With B2GP-PLYP-D3(BJ)//ωB97X-D3(BJ), we obtain for the reaction BiF5(g) → BiF4(g) + F(g) (remark: not checked against measurements) a ΔE_diss(0 K) of 2.60 eV.

Calculations on the gas-phase dissociation WCp(CO)(NO) → W(CO)(NO) + Cp with B2GP-PLYP-D3(BJ)//ωB97X-D3(BJ) (remark: not checked against measurements; the double hybrid and the other functionals disagree; a ground state's spin is unsure; spin-contaminated) yield a ΔE_diss(0 K) of 5.96 eV.

Calculations on the gas-phase dissociation SiCl(NH3) → Si(NH3) + Cl with ωB97M-V//ωB97X-D3(BJ) (remark: not checked against measurements) yield a ΔE_diss(0 K) of 4.40 eV.

Calculations on the gas-phase dissociation SnH3(OMe) → SnH2(OMe) + H with ωB97M-V//ωB97X-D3(BJ) (remark: not checked against measurements) yield a ΔE_diss(0 K) of 3.13 eV.

With PBE0-D3(BJ)//ωB97X-D3(BJ), we obtain for the dissociation of gaseous IrI(CO) into IrI and CO (remark: not checked against measurements; a ground state's spin is unsure) a ΔE_diss(0 K) of 2.66 eV.

Calculations on the reaction AlH2I(g) → AlH2(g) + I(g) with CCSD(T)//ωB97X-D3(BJ) (remark: not checked against measurements) yield a ΔE_diss(0 K) of 3.58 eV.

With CCSD(T)//ωB97X-D3(BJ), we obtain for the reaction SbOCl2(g) → SbOCl(g) + Cl(g) (remark: not checked against measurements) a ΔE_diss(0 K) of 1.55 eV.

With PBE0-D3(BJ)//ωB97X-D3(BJ), we obtain for the gas-phase dissociation SnMe2(iPr) → SnMe(iPr) + CH3 (remark: not checked against measurements) a ΔE_diss(0 K) of 1.75 eV.

With PBE0-D3(BJ)//ωB97X-D3(BJ), we obtain for the reaction CHF2Br(g) → CHFBr(g) + F(g) (remark: not checked against measurements) a ΔE_diss(0 K) of 4.90 eV.

Calculations on the gas-phase dissociation YCl3(NHMe2) → YCl3 + HNMe2 with ωB97M-V//ωB97X-D3(BJ) (remark: not checked against measurements) yield a ΔE_diss(0 K) of 1.69 eV.

Calculations on the gas-phase dissociation Ge(O)Me → GeMe + O with B2GP-PLYP-D3(BJ)//ωB97X-D3(BJ) (remark: not checked against measurements) yield a ΔE_diss(0 K) of 4.63 eV.

Calculations on the gas-phase dissociation SiF(OMe)2 → SiF(OMe) + OCH3 with CCSD(T)//ωB97X-D3(BJ) (remark: not checked against measurements) yield a ΔE_diss(0 K) of 2.83 eV.

Calculations on the reaction Zn(NCO)(g) → Zn(g) + NCO(g) with ωB97M-V//ωB97X-D3(BJ) (remark: not checked against measurements) yield a ΔE_diss(0 K) of 1.88 eV.

Calculations on the gas-phase dissociation Hf(OMe)4(PH3) → Hf(OMe)3(PH3) + OCH3 with PBE0-D3(BJ)//ωB97X-D3(BJ) (remark: not checked against measurements) yield a ΔE_diss(0 K) of 4.74 eV.

With r2SCAN-D4//ωB97X-D3(BJ), we obtain for the dissociation of gaseous ScCl into Sc and Cl atoms (remark: not checked against measurements; a ground state's spin is unsure) a ΔE_diss(0 K) of 4.95 eV.

With r2SCAN-D4//ωB97X-D3(BJ), we obtain for the gas-phase dissociation AlH2(nPr) → AlH2 + nPr (remark: not checked against measurements) a ΔE_diss(0 K) of 2.97 eV.